{"formula": "clean ruthenium (0001) surface", "case": "reaction Hf(NO3)4 → HfN4O12* (with its ring open) at a full inhibitor layer of (dimethylamino)trimethylsilane (bound by SiMe3(NMe2) → SiC5H14N* + ½ H2; 1.9 per nm²), cell footprint 1.57 nm²", "xc": "r2SCAN+rVV10", "remark": "not checked against measurements; other bonds change too; the inhibitors move aside, over an unknown barrier", "energy of the adsorbed products relative to the separated reactants [eV]": -5.29}